DFT results

Formula & Case & Functional & Remark & Molecular adsorption energy (negative if bound) [eV] \\
\hline
pristine Mo(110) & MoOCl4 adsorbed on a full inhibitor layer of ethanol (bound by EtOH → C2H5O* + ½ H2; 5.9 per nm²), less one molecule per cell,, 1.54 nm² of surface per supercell & r2SCAN+rVV10 & not checked against measurements; the adsorbed precursor is ionized, so this holds only at about one per cell; the reference layer relaxed to a lower form & -2.96 \\
pristine W(110) & MoCl5 adsorbed on a full inhibitor layer of 1,3-dimethylimidazol-2-ylidene (bound by IMe → C5H7N2* + ½ H2; 3.4 per nm²), less one molecule per cell,, 1.48 nm² of surface per supercell & rev-vdW-DF2//r2SCAN+rVV10 & not checked against measurements & -3.75 \\
amorphous SiO$_{2}$ surface with an OH density of 4.1 nm⁻² & MoO2Cl2 adsorbed on a full inhibitor layer of (3-aminopropyl)triethoxysilane (bound by APTES + H* → SiC7H18NO2* + C2H6O; 1.4 per nm²), less one molecule per cell,, 1.45 nm² of surface per supercell & r2SCAN+rVV10 & not checked against measurements; one patch of a glass that a learned potential made; the slab has a lower form & -1.23 \\
NH$_{2}$/NH-terminated amorphous Si$_{3}$N$_{4}$ (4.3 NH$_{2}$/nm², 4.3 NH/nm²) & HfCl4 adsorbed on a full inhibitor layer of benzotriazole (bound by benzotriazole + NH2* → C6H4N3* + NH3; 3.4 per nm²), 1.16 nm² of surface per supercell & ωB97M-V//r2SCAN+rVV10 & not checked against measurements; one patch of a glass that a learned potential made; the slab has a lower form & -0.77 \\
bare Cu(111) & butanoic acid adsorbed, 0.88 nm² cell & rev-vdW-DF2//r2SCAN+rVV10 & this method missed its lab check on desorption & -0.58 \\
TiN (100), bare & dicarbonyl(cyclopentadienyl)cobalt adsorbed, 1.16 nm² of surface per supercell & r2SCAN+rVV10 & not checked against measurements; the adsorbed molecule has a nearly broken bond & -2.20 \\
amorphous Ta$_{2}$O$_{5}$ surface with an OH density of 4.7 nm⁻² & H2O adsorbed on a full inhibitor layer of (dimethylamino)trimethylsilane (bound by SiMe3(NMe2) + H* → SiC3H9* + C2H7N; 3.9 per nm²), 1.27 nm² of surface per supercell & ωB97M-V//r2SCAN+rVV10 & r2SCAN+rVV10 missed its lab check on layers' densities and losses; one patch of a glass that a learned potential made; the slab has a lower form & -0.76 \\
amorphous Al$_{2}$O$_{3}$ surface with an OH density of 7.2 nm⁻² & bis(tert-butylimido)bis(dimethylamido)molybdenum adsorbed, 2.22 nm² of surface per supercell & ωB97M-V//r2SCAN+rVV10 & not checked against measurements; includes a surface proton's move; one patch of a glass that a learned potential made; the slab has a lower form & -1.79 \\
amorphous HfO$_{2}$ surface with an OH density of 6.7 nm⁻² & tricarbonyl(trimethylenemethane)ruthenium adsorbed on a full inhibitor layer of (dimethylamino)trimethylsilane (bound by SiMe3(NMe2) + H* → SiC3H9* + C2H7N; 2.5 per nm²), 1.19 nm² of surface per supercell & r2SCAN+rVV10 & not checked against measurements; one patch of a glass that a learned potential made & -0.72 \\
pristine Ru(0001) & tetrakis(tert-butoxo)hafnium adsorbed on a full inhibitor layer of acetic acid (bound by AcOH → C2H3O2* + ½ H2; 7.6 per nm²), less one molecule per cell,, 1.57 nm² of surface per supercell & r2SCAN+rVV10 & not checked against measurements & -0.76 \\
Cu2O(100) with 5.6 bridging OH per nm² (a model of copper's native oxide) & tetrakis(dimethylamido)hafnium adsorbed on a full inhibitor layer of 3-hexyne (bound by hexyne + H* → C6H11*; 2.8 per nm²), less one molecule per cell,, 1.43 nm² cell & HSE06-D3(BJ)//r2SCAN+rVV10 & not checked against measurements & -0.89 \\
bare Pt(111) & tetrakis(dimethylamido)hafnium adsorbed on a full inhibitor layer of aniline (bound by aniline → aniline*; 1.8 per nm²), less one molecule per cell,, 1.67 nm² cell & rev-vdW-DF2//r2SCAN+rVV10 & not checked against measurements & -1.95 \\